{"formula": "Cd3MgS3Se", "sg": "R3m", "xc": "DFT-PBEsol", "elastic stiffness c13 [GPa]": 41.58, "elastic stiffness c33 [GPa]": 91.51, "elastic stiffness c44 [GPa]": 14.56, "νH": 0.368, "aggregate compressional wave velocity VP [km/s]": 4.254, "vt (polycrystal) [km/s]": 1.944}